Li<sub>2</sub>BaGeS<sub>4</sub> [I-42m] by DFT-HSE06 → calculated band gap 3.2 eV [experiment: band gap = 3.66 eV (tetragonal)]
Y-Pd compound Y<sub>3</sub>Pd<sub>5</sub> [Cmcm] by DFT-r2SCAN → elastic shear modulus 26 GPa, modulus of elasticity in tension 71 GPa
CaNi<sub>12</sub>Ge<sub>3</sub>As<sub>4</sub> [P-6] by DFT-PBEsol → average volume per atom 14 Å3/atom
B2 ZrCo [Pm-3m] by DFT-r2SCAN → mass density 7.54 g/cm^3, E<sub>hull</sub> (compound itself excluded from the hull) -128 meV/atom, E<sub>coh</sub> per atom 5.53 eV/atom, total DOS at the Fermi energy 0.52 per eV per atom [experiment: density = 7.7 g/cm³]